Within LAK with a full core hole on r²SCAN geometries, an O atom (neighbours Ga at 1.91 Å (which has 4 O), Zn at 1.97 Å (4 O), Zn at 2.05 Å (5 O), In at 2.63 Å (6 O); 1.75 Å from the defect) at an O vacancy (charge +2; the missing O was bonded to 1 In, 1 Ga and 1 Zn; nearest metals Ga at 1.7 Å, Zn at 2.4 Å, In at 2.9 Å, Zn at 3.1 Å and In at 3.6 Å) in amorphous InGaZnO4 cooled from the melt at 270 K/ps (1 eV smearing, energy calibration from the experimental ZnO peak position) (remark: such values missed their lab check; a learned potential made the glass; the structure isn't a minimum in HSE06) is found to have an onset of the O K-edge absorption (where the cross-section reaches 0.25 Mb) of 531.54 eV, a centroid of the O K-edge absorption (over 528 to 548 eV) of 538.25 eV, a peak energy of the O K-edge absorption (1st of 3 peaks) of 532.5 eV, a peak energy of the O K-edge absorption (2nd of 3 peaks) of 535.1 eV and a peak energy of the O K-edge absorption (3rd of 3 peaks) of 541.9 eV.